Bi3Se4 (R-3m)
functional: rMS-RPBEl
N(E) within ~0.4 eV of EF: 0.358 states/eV per atom